Simulation summary

HfTaNbSi6 (space group P2) | DFT (r2SCAN) | mean Nb-site bond distance (CN = 10): 2.724 Å
ZrTaNbSi₆ (space group P2, No. 3) | DFT (r2SCAN) | mean Nb-site bond distance (CN = 10): 2.734 Å